Simulation summary

crystal	space group	system	functional	remark	result
YSc₅AlN₇	Cm	C_N (site 2 of 7), on 1 of 14 sublattice sites	r²SCAN+D3(BJ)	-	total spin moment per cell 1 μB; largest local spin magnetic moment μ_spin 0.464 μB
rhombohedral BiFeO₃	-	Co_Fe, on 1 of 6 sublattice sites	B3LYP	-	total spin moment per cell 1 μB; largest local spin magnetic moment μ_spin 4.033 μB
Ge₂Si	P3̄m1	neutral V_Ge (next to 3 Ge and 1 Si), cell size N_atoms = 24	r²SCAN+rVV10	-	total spin moment per cell 0.000 μB; largest local spin magnetic moment μ_spin 0.000 μB
YMn₇O₁₂	Im3̄	neutral V_O, cell size N_atoms = 40	HSE06	not the ground state; doubtful: the result may owe much to the strain of another method's geometry	total spin moment per cell 56.74 μB
Al8AsSb7	P3m1	Cd substituting for Al (site 6 of 8), 1 in 32	LDA	doubtful	total spin moment per cell 0.417 μB; largest local spin magnetic moment μ_spin 0.040 μB
FrLiWO₄	I4̄	Ni_Li, on 1 of 4 sublattice sites	PBEsol+SOC	-	total spin moment per cell 0.995 μB; largest local spin magnetic moment μ_spin 0.896 μB; largest absolute orbital contribution to an atom's magnetic moment 0.206 μB
K₂TlFeO₄	I4̄	Ti_Fe, on 1 of 4 sublattice sites	BLYP	not the ground state	total spin moment per cell 14.07 μB; largest local spin magnetic moment μ_spin 3.750 μB
Ba₂PdSe	R3̄m	neutral V_Ba, cell size N_atoms = 28	r2SCAN	doubtful	total spin moment per cell 2.001 μB
In₃Ga₃AlSb₇	Cm	neutral Hᵢ, cell size N_atoms = 42	LDA	doubtful	total spin moment per cell 0.314 μB; largest local spin magnetic moment μ_spin 0.114 μB
LN-type ZnSnO₃	-	Au_Sn, on 1 of 8 sublattice sites	TASK	-	total spin moment per cell 0.996 μB; largest local spin magnetic moment μ_spin 0.445 μB
In₄PAs₂Sb	I4̄2m	Ti_In, on 1 of 16 sublattice sites	r²SCAN+rVV10	-	total spin moment per cell 0.926 μB; largest local spin magnetic moment μ_spin 0.790 μB
wurtzite MgSe	P63mc	Hf substituting for Mg, 1 in 24	TASK	-	total spin moment per cell 1.987 μB; largest local spin magnetic moment μ_spin 1.340 μB
Hf₂Zr₃CrN₆	P3̄m1	vanadium substitutional on Hf, on 1 of 6 sublattice sites	HSE12s	-	total spin moment per cell 10.12 μB; largest local spin magnetic moment μ_spin 2.571 μB
CsCeS2	R-3m	As substituting for S, 1 in 14	PBEsol	-	total spin moment per cell 5.999 μB; largest local spin magnetic moment μ_spin 0.855 μB
CaLa₂Se₄	P2/m	neutral Ca_La (site 1 of 2), cell size N_atoms = 28	PBEsol	doubtful	total spin moment per cell 0.428 μB; largest local spin magnetic moment μ_spin 0.072 μB
K₃MnH₅	I4/mcm	neutral Mnᵢ, cell size N_atoms = 36	LAK	not the ground state	total spin moment per cell 21 μB; largest local spin magnetic moment μ_spin 4.306 μB